DFT results

When C in place of O with additional H near the interface of amorphous SiO₂ atop amorphous InGaZnO₄ in model 2 (in the amorphous InGaZnO₄, 3.7 Å away from interface 1) is calculated with HISS (remark: one site in one model; a metastable level in HSE06; includes a wider rearrangement of the stack; the same calculation in HSE06 missed its lab check), the 0/-1 trap level above the valence band edge of amorphous InGaZnO₄ is 2.39 eV.